Simulation summary

When the etch step (*Ge)(*GeH)2Ge(NH2) + HCl(g) → (*Ge)(*GeH)GeCl(NH2) + *GeH2 (HCl breaking the Ge-Ge chain bond) on H-terminated Ge(110) (one H per surface Ge atom) (cell area 1.36 nm²) is calculated with transition-state theory on rev-vdW-DF2//r2SCAN+rVV10 (remark: r2SCAN+rVV10 missed its lab check on barriers; a higher saddle may lie on the way), the log base 10 of the number of barrier crossings per second per open site from the gas at 25 °C and 1 Torr is -18.8, the log base 10 of the number of barrier crossings per second per open site from the gas at 250 °C and 1 Torr is -9.6 and the log base 10 of the number of barrier crossings per second per open site from the gas at 600 °C and 1 Torr is -4.5. When F on O's site next to Zr on Hf's site in HfO2 (Pca21) (charge 0, spin 1/2, on the O site with 3 Hf at a mean 2.10 Å, about C1 symmetry, nucleus: Zr with 6 O at 2.10 to 2.38 Å and 1 F at 2.21 Å, part of the defect and with the most spin) is calculated with PBEsol on HSE06 geometries (remark: hardly checked against measurements for such a metal; the electron may be partly the host's own; the orbital term is left out, and may be large; the isotropic part lacks core polarization), the axial hyperfine parameter b of ⁹¹Zr (defined by A∥ = a + 2b) is -12.9 MHz. We ran HSE06 hybrid DFT on La-site Zn (Zn_{La}) in A-type lanthana (charge +2, spin 3/2, about C3v symmetry, nucleus: O with 1 Zn at 2.00 Å and 3 La at 2.43 to 2.61 Å, 3.13 Å from the atom with the most spin, mean of 3 alike) (remark: a lower, rearranged state exists; the ground state is unsure) and found that its site-projected net spin of p character (PAW sphere) is 0.053 electrons. When an O atom (neighbours Ga at 1.82 Å (which has 4 O), Ga at 1.85 Å (3 O), Ga at 2.18 Å (5 O); 2.17 Å from the defect) at an O vacancy with one H 3.4 Å away (charge 0; as H on metal; the missing O was bonded to 3 Ga; the metals nearest to the vacant site are Ga at 2.2 Å, Ga at 2.4 Å, Ga at 2.6 Å, Ga at 3.1 Å and Ga at 3.3 Å) in amorphous Ga2O3 is calculated with r2SCAN meta-GGA (remark: a learned potential made the glass; this form is never the stable one in HSE06), the s-channel spin population in the atom's projector augmented-wave sphere is 0.005 electrons and the spin-up minus spin-down p occupancy of the atom's PAW sphere is 0.051 electrons.